{"formula": "SnAuSr", "sg": "C2/m", "xc": "r²SCAN", "absorption of a small sphere in water (400 to 700 nm) [μm²/μm³]": 17, "absorption of a small sphere in water (700 to 1350 nm) [μm²/μm³]": 5.6}
{"formula": "VNbC₂", "sg": "R3̄m", "xc": "r²SCAN", "absorption of a small sphere in water (400 to 700 nm) [μm²/μm³]": 13, "absorption of a small sphere in water (700 to 1350 nm) [μm²/μm³]": 6.9}
{"formula": "Ti2Ni3PdAl2", "sg": "P-4m2", "xc": "r²SCAN", "absorption of a small sphere in water (400 to 700 nm) [μm²/μm³]": 11, "absorption of a small sphere in water (700 to 1350 nm) [μm²/μm³]": 7.4}
{"formula": "Ga₅InPd₂", "sg": "Immm", "xc": "r²SCAN", "absorption of a small sphere in water (400 to 700 nm) [μm²/μm³]": 11, "absorption of a small sphere in water (700 to 1350 nm) [μm²/μm³]": 2.8}
{"formula": "Ga₄La₃Si₆", "sg": "P3̄m1", "xc": "r²SCAN", "absorption of a small sphere in water (400 to 700 nm) [μm²/μm³]": 12, "absorption of a small sphere in water (700 to 1350 nm) [μm²/μm³]": 5.6}
{"formula": "Al₃GaHf₂", "sg": "R3̄m", "xc": "r²SCAN", "absorption of a small sphere in water (400 to 700 nm) [μm²/μm³]": 10, "absorption of a small sphere in water (700 to 1350 nm) [μm²/μm³]": 3.3}
{"formula": "Al₄Au₃AgCa₂", "sg": "P4̄m2", "xc": "r²SCAN", "absorption of a small sphere in water (400 to 700 nm) [μm²/μm³]": 26, "absorption of a small sphere in water (700 to 1350 nm) [μm²/μm³]": 4.1}
{"formula": "SnZn₃Pd₄Ba₂", "sg": "P4̄m2", "xc": "r²SCAN", "absorption of a small sphere in water (400 to 700 nm) [μm²/μm³]": 29, "absorption of a small sphere in water (700 to 1350 nm) [μm²/μm³]": 5.4}
{"formula": "Au₆Ag₅", "sg": "C2/m", "xc": "r²SCAN", "absorption of a small sphere in water (400 to 700 nm) [μm²/μm³]": 33, "absorption of a small sphere in water (700 to 1350 nm) [μm²/μm³]": 1.6}
{"formula": "GaZr₃O", "sg": "Cmcm", "xc": "r²SCAN", "absorption of a small sphere in water (400 to 700 nm) [μm²/μm³]": 15, "absorption of a small sphere in water (700 to 1350 nm) [μm²/μm³]": 6.8}
{"formula": "AlIrFeV", "sg": "F4̄3m", "xc": "r²SCAN", "absorption of a small sphere in water (400 to 700 nm) [μm²/μm³]": 10, "absorption of a small sphere in water (700 to 1350 nm) [μm²/μm³]": 3.8}
{"formula": "Au₃Pd₃Mg", "sg": "P6₃/m", "xc": "r²SCAN", "absorption of a small sphere in water (400 to 700 nm) [μm²/μm³]": 22, "absorption of a small sphere in water (700 to 1350 nm) [μm²/μm³]": 5.1}
{"formula": "Bi₂CuLa", "sg": "P4/nmm", "xc": "r2SCAN+rVV10", "absorption of a small sphere in water (400 to 700 nm) [μm²/μm³]": 13, "absorption of a small sphere in water (700 to 1350 nm) [μm²/μm³]": 6.6}
{"formula": "Ba₂Mg₄Ge₃Bi", "sg": "P4̄m2", "xc": "r²SCAN", "absorption of a small sphere in water (400 to 700 nm) [μm²/μm³]": 10, "absorption of a small sphere in water (700 to 1350 nm) [μm²/μm³]": 8.7}
{"formula": "Al₂Pd₃NiLa₂", "sg": "P3m1", "xc": "r²SCAN", "absorption of a small sphere in water (400 to 700 nm) [μm²/μm³]": 22, "absorption of a small sphere in water (700 to 1350 nm) [μm²/μm³]": 7.1}
{"formula": "Fe3GaAs", "sg": "P-6m2", "xc": "r²SCAN", "absorption of a small sphere in water (400 to 700 nm) [μm²/μm³]": 17, "absorption of a small sphere in water (700 to 1350 nm) [μm²/μm³]": 5.2}
{"formula": "SnTe₂", "sg": "Pbca", "xc": "r2SCAN+rVV10", "absorption of a small sphere in water (400 to 700 nm) [μm²/μm³]": 9.3, "absorption of a small sphere in water (700 to 1350 nm) [μm²/μm³]": 4.1}
{"formula": "RhV₃Zr₂", "sg": "R3̄m", "xc": "r²SCAN", "absorption of a small sphere in water (400 to 700 nm) [μm²/μm³]": 13, "absorption of a small sphere in water (700 to 1350 nm) [μm²/μm³]": 2.8}
{"formula": "LaSb₂", "sg": "Cmce", "xc": "r2SCAN+rVV10", "absorption of a small sphere in water (400 to 700 nm) [μm²/μm³]": 15, "absorption of a small sphere in water (700 to 1350 nm) [μm²/μm³]": 6.8}
{"formula": "In₂Mg", "sg": "Cmcm", "xc": "r²SCAN", "absorption of a small sphere in water (400 to 700 nm) [μm²/μm³]": 3.6, "absorption of a small sphere in water (700 to 1350 nm) [μm²/μm³]": 1.1}
{"formula": "Au₃Ag₅", "sg": "Cmmm", "xc": "r²SCAN", "absorption of a small sphere in water (400 to 700 nm) [μm²/μm³]": 40, "absorption of a small sphere in water (700 to 1350 nm) [μm²/μm³]": 0.77}
{"formula": "Ti₃Tb₂Si₄", "sg": "P4₁2₁2", "xc": "r²SCAN", "absorption of a small sphere in water (400 to 700 nm) [μm²/μm³]": 15, "absorption of a small sphere in water (700 to 1350 nm) [μm²/μm³]": 6.2}
{"formula": "Pt₄Ni₃B₂", "sg": "C2/m", "xc": "r²SCAN", "absorption of a small sphere in water (400 to 700 nm) [μm²/μm³]": 18, "absorption of a small sphere in water (700 to 1350 nm) [μm²/μm³]": 3.9}
{"formula": "SnTaTe2", "sg": "P-6m2", "xc": "r2SCAN+rVV10", "absorption of a small sphere in water (400 to 700 nm) [μm²/μm³]": 15, "absorption of a small sphere in water (700 to 1350 nm) [μm²/μm³]": 6.5}
{"formula": "PrPt5", "sg": "P6/mmm", "xc": "r²SCAN", "absorption of a small sphere in water (400 to 700 nm) [μm²/μm³]": 13, "absorption of a small sphere in water (700 to 1350 nm) [μm²/μm³]": 4.0}
{"formula": "Bi₃Pd₁₂Ti", "sg": "P4/mmm", "xc": "r²SCAN", "absorption of a small sphere in water (400 to 700 nm) [μm²/μm³]": 12, "absorption of a small sphere in water (700 to 1350 nm) [μm²/μm³]": 3.8}
{"formula": "Sc₂SbP", "sg": "R3̄m", "xc": "r²SCAN", "absorption of a small sphere in water (400 to 700 nm) [μm²/μm³]": 11, "absorption of a small sphere in water (700 to 1350 nm) [μm²/μm³]": 6.6}
{"formula": "CrNbB₂", "sg": "Amm2", "xc": "r²SCAN", "absorption of a small sphere in water (400 to 700 nm) [μm²/μm³]": 12, "absorption of a small sphere in water (700 to 1350 nm) [μm²/μm³]": 5.5}
{"formula": "InCu₂Ba", "sg": "P6₃/mmc", "xc": "r²SCAN", "absorption of a small sphere in water (400 to 700 nm) [μm²/μm³]": 33, "absorption of a small sphere in water (700 to 1350 nm) [μm²/μm³]": 5.9}
{"formula": "La4Pd12Au", "sg": "Im-3m", "xc": "r²SCAN", "absorption of a small sphere in water (400 to 700 nm) [μm²/μm³]": 9.8, "absorption of a small sphere in water (700 to 1350 nm) [μm²/μm³]": 5.3}
{"formula": "Al₂Zn₃Ag₂", "sg": "C2/m", "xc": "r²SCAN", "absorption of a small sphere in water (400 to 700 nm) [μm²/μm³]": 7.4, "absorption of a small sphere in water (700 to 1350 nm) [μm²/μm³]": 2.3}
{"formula": "WMo3Te4S4", "sg": "P-6m2", "xc": "r2SCAN+rVV10", "absorption of a small sphere in water (400 to 700 nm) [μm²/μm³]": 6.9, "absorption of a small sphere in water (700 to 1350 nm) [μm²/μm³]": 1.0}